Computed values

Calculations on SeSiSr$_3$ [P3m1] with r2SCAN (remark: doubtful) yield a m$_h$* (harmonic average over directions) of 0.607 mₑ.

With PBEsol, we obtain for AlBiO$_3$ [R3] an E$_{form}$ of -2.02 eV per atom.